ZnCuO₂ (P4̄m2, tetragonal), (001)-plane biaxial strain: +3%, cell clamped out of plane by GGA-PBE => density of states within about 0.2 eV of the Fermi level 0.722 states/eV per atom
NbTaO₅ (Pm, monoclinic), uniaxial strain ε = -2% along [001] by GGA-PBEsol => mean electron mass 0.69 m_e